Computed values

Formula & Case & Theory & Remark & Result \\
\hline
bare Ru(0001) & S atom (bonded to 3 Ru of the surface) of reacted COS (split into CO (on Ru) and S (on Ru)), coverage 0.99 per nm² & PBEsol ΔSCF on r2SCAN+rVV10 geometries & not checked against measurements; other products may be lower & core-level S 2p3/2 binding-energy shift (relative to S bonded to C in gaseous COS, after adding the adsorbate-free surface's work function) -3.84 eV \\
bare NiSi (010) substrate (Pnma axes, b < a, c) & S atom (bonded to H and C, and to Ni of the surface) of intact adsorbed EtSH, 0.89 nm⁻² coverage & RPBE ΔSCF on r2SCAN+rVV10 geometries & not checked against measurements; the thin slab distorts; the surface is metastable, as it has a lower form; at best metastable, as a reacted form is lower & core-level S 2p3/2 binding-energy shift (relative to S bonded to H and C in gaseous EtSH, after adding the adsorbate-free surface's work function) -0.89 eV \\
(2×2)-O_fcc/Ir(111) at θ_O = 0.25 & S atom (bonded to H and C, and to Ir of the surface) of intact adsorbed EtSH, 0.98 nm⁻² coverage & PBEsol ΔSCF on r2SCAN+rVV10 geometries & not checked against measurements & core-level S 2p3/2 binding-energy shift (relative to S bonded to H and C in gaseous EtSH, after adding the adsorbate-free surface's work function) -0.01 eV \\
dried amorphous SiO2 substrate with exposed, strained silicon sites and 1.4 × 10¹⁴ free OH groups per cm² & S atom (in CH3O3S; bonded to 3 O and C) of reacted MeSO3H (split into CH3O3S (on Si) and H (on O)), 0.69 nm⁻² coverage & r2SCAN ΔSCF on r2SCAN+rVV10 geometries & not checked against measurements; one small patch, and a learned potential made the glass; the surface is metastable, as it has a lower form; other products may be lower & core-level S 2p3/2 binding-energy shift (relative to S bonded to 3 O and C in gaseous MeSO3H) 0.05 eV; initial-state part of the S 2p3/2 shift (relative to S bonded to 3 O and C in gaseous MeSO3H) 0.91 eV; final-state (screening) part of the S 2p3/2 shift (relative to S bonded to 3 O and C in gaseous MeSO3H) -0.86 eV \\